* ordered Ta0.5Nb0.5P(100) (Imm2), 5.0 Å thick layer: PET-OMat-S+D3(BJ) (machine-learned potential) E_surf 3.29 J/m2
* gamma-TiCu (P4/nmm), (101) surface, 13.8 Å film: PET-OMAD-S (machine-learned potential) E_surf 2.32 J/m2
* YGa2(11-20) (P6/mmm), 10.6 Å thick layer: DFT (r2SCAN) (remark: doubtful: it includes the strain energy of another functional's geometry) E_surf 1.43 J/m2
* NbPS(001) (Immm), 18.0 Å thick layer: DFT (PBE) E_surf 1.18 J/m2
* ordered Sn0.25Ge0.75Te(010) (Cm), 10.6 Å thick layer: DFT (PBEsol) E_surf 0.39 J/m2
* orthorhombic Ni3Sb(100), 4.3 Å thick layer: MACE-MPA-0 (machine-learned potential) E_surf 1.13 J/m2
* ZrVP(001) (Pnma), 15.6 Å thick layer: DFT (PBEsol) E_surf 2.52 J/m2
* ordered ZnS0.5Se0.5(11-20) (P3m1), 5.9 Å thick layer: PBE+D3(BJ) (remark: doubtful: it includes the strain energy of another functional's geometry) E_surf 0.62 J/m2
* Heusler Co2MnGa(110) (Fm-3m), 4.0 Å thick layer: MACE-MPA-0 (machine-learned potential) E_surf 1.86 J/m2
* MoCrAl (I4mm), (110) surface, 4.4 Å film: PW91 (remark: doubtful: it includes the strain energy of another functional's geometry) E_surf 2.17 J/m2
* monoclinic NbTe2(010), 7.2 Å thick layer: MACE-MPA-0 (machine-learned potential) E_surf 0.45 J/m2
* Ga3As2Sb (Imm2), (010) surface, 18.5 Å film: DFT (PBEsol) E_surf 0.69 J/m2